First-principles data

1. Ta2WSeS5 in Cm: r²SCAN+rVV10 elastic constant (C11) 217 GPa, elastic constant (C12) 61.2 GPa, elastic constant (C13) 8.2 GPa, elastic constant (C22) 218 GPa, elastic constant (C23) 7.8 GPa, elastic constant (C33) 49.9 GPa
2. RbAlUS4 in P-1: r²SCAN+rVV10 nearest neighbours (Al–S) 2.21 Å, nearest neighbours (U–S) 2.70 Å, nearest neighbours (Rb–S) 3.20 Å